monoclinic Cu2Zn2Al4Te9 in C2, no. 5 by DFT-HSE06 → calculated energy band gap 2.2 eV